r2SCAN+rVV10 predicts that the reaction O-H* + MoO2Cl2 → O-MoO2Cl* + HCl at a full inhibitor layer of butylphosphonic acid (bound by BuPO3H2 + OH* → PC4H10O3* + H2O; 4.5 per nm²) on hydroxylated monoclinic ZrO2(-111), with 4.5 bridging OH per nm² (1.33 nm² cell) (remark: not checked against measurements; from a constrained structure, not a true saddle; the reference layer relaxed to a lower form) has an apparent barrier (transition state vs. separated reactants) of 2.86 eV, a barrier height measured from the adsorbed state of 3.38 eV and a ΔE_TS, inhibited minus uninhibited surface, each at its best site of 5.03 eV. r2SCAN+rVV10 predicts that a free-standing (101) film of 4 cation layers cut from polar orthorhombic (Pca21) Hf0.5Zr0.5O2 (polar axis c, Hf and Zr in alternate planes, with 3 H2O taken up on each face and 1 × (H⁺ taken off on the positive face and H⁺ added on the negative face) per 37 Å² cell) (remark: not checked against measurements) has a mean bond distance from O to its 3 nearest-neighbor cations at the surface the polarization points away from of 2.12 Å, an average Bader charge of 3-fold cation-coordinated oxygen at the negatively polarized surface of -1.32 e, a mean metal–OH distance for OH bonded to 1 metal atom at the negative polar face of 2.20 Å, a mean Bader charge of OH ligands bound to 1 cation on the face at the negative end of the polarization of -0.70 e, a mean length of the bonds from OH to its 2 coordinating metal ions at the negative polar termination of 2.21 Å and a Bader charge averaged over OH species bonded to 2 cations at the surface with negative bound charge of -0.71 e. PBE0-D3(BJ)//ωB97X-D3(BJ) gives the gas-phase dissociation dmp → CH2NMe2 + C2H4 (parent molecule: 3-dimethylaminopropyl radical) (remark: not checked against measurements) a dissociation energy at 0 K of 0.73 eV. r2SCAN molecular dynamics predicts that one impact of a neutral 8 eV He atom on bare W(100) (incident along the normal, on a line that passes 1.87 Å from W at the top and 1.94 Å from W at the top, slab at 0 K, depths below the host's highest atom, negative above it) (remark: one trajectory, not a mean) has a slab kinetic energy at 0.7 fs of 0.00 eV, a slab kinetic energy at 4 fs of 0.00 eV, a slab kinetic energy at 7.4 fs of 0.00 eV, a slab kinetic energy at 11 fs of 0.00 eV, a slab kinetic energy at 15.1 fs of 0.01 eV and a slab kinetic energy at 21.1 fs of 0.16 eV. r2SCAN predicts that S hopping between interstitial positions in TiAl (space group P4/mmm) (highest saddle point for 3D diffusion, S coordinated by 3 Al and 3 Ti, host Al displaced from lattice sites) (remark: run without spin, though r2SCAN would give the crystal moments; rough, from a coarse k-mesh) has a V_rel of 21.8 Å3. HSE06-D3(BJ)//r2SCAN+rVV10 predicts that the etch step (*Si)2(*SiCl)SiCl + NH3(g) → (*Si)2(*SiCl)Si(NH2) + HCl(g) (NH3 replacing Cl) on Si(100)-(2×1), with one Cl on each dimer atom (1.18 nm² cell) (remark: its k-points omit Γ, so the gap may be too wide; the saddle covers only a later part of the step) has a calculated electronic band gap of the thin slab in the transition structure, with surface states included of 1.96 eV. HSE06 predicts that interstitial oxygen in amorphous indium zinc oxide (In:Zn = 1:1) (at a site where it rests at charge 0 as a peroxide ion, with O bonded to In at 2.19 Å, In at 2.23 Å, In at 2.30 Å, and O bonded to Zn at 1.99 Å, In at 2.27 Å, Fermi level at the conduction band minimum, against ½O2) (remark: a learned potential made the glass; not checked against measurements, and a related check on crystals missed; a single hole may be bound too weakly; one site in one model; includes a lasting rearrangement of the glass) has a formation energy in charge state -1 of 0.73 eV. HSE06 (partly with r2SCAN force constants) + T-matrix and Boltzmann transport gives a H_As center in cubic BAs (defect charge -1, spin moment 1 μ_B, off-site H configuration, n_def = 1×10²⁰ cm⁻³, scattering by free carriers excluded) (remark: the same calculation in r2SCAN missed its lab check on dopants that give free carriers; leaves out scattering by the defect's spin or reorientation) a mode-averaged phonon scattering rate at 1.5 THz due solely to defect-induced mass disorder of 0.19 ns⁻¹, a mode-averaged phonon scattering rate at 2 THz due solely to defect-induced mass disorder of 0.57 ns⁻¹, a mode-averaged phonon scattering rate at 3 THz due solely to defect-induced mass disorder of 2.6 ns⁻¹, a mode-averaged phonon scattering rate at 4 THz due solely to defect-induced mass disorder of 7.9 ns⁻¹, a mode-averaged phonon scattering rate at 6 THz due solely to defect-induced mass disorder of 38 ns⁻¹ and a mode-averaged phonon scattering rate at 8 THz due solely to defect-induced mass disorder of 69 ns⁻¹. r2SCAN+rVV10 gives the reaction O-H* + Mo(NMe2)4 → O-Mo(NMe2)3* + HNMe2 (with further changes of bonds; Mo(NMe2)4 = tetrakis(dimethylamido)molybdenum) on amorphous Ta2O5 with 4.7 OH per nm² (1.27 nm² cell) (remark: not checked against measurements; one patch of a glass that a learned potential made; other bonds change too; the path was followed in a higher electronic state; the slab has a lower form) a ΔE_rxn (separated reactants → adsorbed products) of -3.54 eV and an E_des of the gaseous product of 0.93 eV. transition-state theory on RPBE//r2SCAN+rVV10 gives the reaction Si (adatom) + Ge (top layer) → Si (top layer) + Ge (adatom) (an adatom's exchange into the top layer) on clean Si(001)-2×1, with its top layer of Ge (2.36 nm² cell) (remark: not checked against measurements) a base-10 logarithm of the barrier-crossing rate constant in s⁻¹ at 400 °C of 6.9, a base-10 logarithm of the barrier-crossing rate constant in s⁻¹ at 600 °C of 8.3, a base-10 logarithm of the barrier-crossing rate constant in s⁻¹ at 800 °C of 9.2 and a base-10 logarithm of the barrier-crossing rate constant in s⁻¹ at 1000 °C of 9.8. r2SCAN+rVV10 predicts that an O atom (bonded to Mo, and to Ru of the surface) of intact adsorbed MoOCl4 on Ru(0001)-p(2×2)-O (θ = 1/4, hcp sites) (adsorption density 0.99 nm⁻²) (remark: at best metastable, as a reacted form is lower) has a bond length d(O-Mo) of 1.74 Å, a r(O_ads–Ru_surf) of 2.13 Å and a height above the topmost non-hydrogen atom of the adsorbate-free surface of 0.9 Å. ωB97M-V//ωB97X-D3(BJ) gives gaseous Sb(OEt)3 (name: triethoxoantimony) a cation energy change on optimisation from the neutral molecule's geometry (cation isomerises) of -1.01 eV.